ThHfZr2C4 [R3m] by r²SCAN -> bulk modulus 202 GPa
NaNbS2 [P6_3/mmc, hexagonal] by r²SCAN -> shear modulus 55 GPa, Young's modulus 134 GPa
NaErF4 [I41/amd], (213) surface by r²SCAN -> surface energy 0.55 J/m²
Nb6OsPd (101) surface [I4/mmm, tetragonal] by r²SCAN -> surface energy 2.37 J/m²
AlLi2Ni3O6 [C2, monoclinic] by r²SCAN -> energy of formation -1.89 eV per atom
BaLa2O4 [Fd-3m, cubic] by r²SCAN -> shear modulus 28 GPa, Young's modulus 76 GPa
CsCl-type BeCu (110) surface by RPBE -> adsorption energy of O by RPBE -1.035 eV
Ru3Ta (111) surface [Pm-3m, cubic] by r²SCAN -> adsorption energy of H2O by r2SCAN -0.73 eV, adsorption energy of NH3 by r2SCAN -1.07 eV, adsorption energy of H2O less that of NH3 by r2SCAN 0.334 eV
Li16PtS32Tl15Zn16 [P1, triclinic] by r2SCANh -> density 5.39 g/cm³, energy above competing phases 66 meV/atom
wurtzite-kesterite Ag2S4SiZn, V_S^{×} defect by r²SCAN -> change of the net moment by a vacancy 0.00 μB
Ba3Ge2O7 [I4/mmm, tetragonal] by HSE06 -> calculated band gap 2.71 eV
Ba2CaO6Se [Fm-3m, cubic] by r²SCAN -> net moment 0.00 μB per atom
BeTe4Zn3 [P-43m, cubic] by HSE06 -> calculated least direct gap 2.79 eV, calculated band gap with spin-orbit coupling 2.46 eV
CoGe2Nd2 [C2/m, monoclinic] by GGA-PBEsol -> volume 20.8 Å³ per atom
AgGeSiP3 [Cm], (010) surface by r²SCAN (remark: on (010), next to Ge and P) -> energy of H2's fragments side by side in r2SCAN -1.14 eV
CoGe2Zr2 [C2/m, monoclinic] by r²SCAN -> energy of formation -0.76 eV per atom